DFT results

Formula	Symmetry	Case	Functional	Remark	Density of states within about 0.4 eV of the Fermi level [states/eV per atom]
cubic Li$_2$MgPb	Fm-3m, #225	neutral Mg-site vacancy, supercell of 32 atoms	GGA-PBEsol	doubtful	0.259
orthorhombic HfN$_3$NbZr	Fmm2, #42	-	rSCAN	-	0.368